Computed values

When the fluorine–hydrogen complex (Fᵢ–Hᵢ) in cubic In₂O₃ (net charge 0 e) is calculated with r²SCAN (remark: such values missed their lab check, which had only other elements), the initial-state In 3d binding-energy shift from the perfect crystal (one atom 1.6 Å from the defect's centre) is -0.06 eV, the initial-state In 3d binding-energy shift from the perfect crystal (one atom 2.4 Å from the defect's centre) is 0.18 eV, the initial-state In 3d binding-energy shift from the perfect crystal (one atom 2.8 Å from the defect's centre) is 0.17 eV, the initial-state In 3d binding-energy shift from the perfect crystal (one atom 2.9 Å from the defect's centre) is 0.02 eV, the initial-state In 3d binding-energy shift from the perfect crystal (one atom 4.0 Å from the defect's centre) is -0.02 eV and the initial-state In 3d binding-energy shift from the perfect crystal (one atom 4.1 Å from the defect's centre) is 0.06 eV.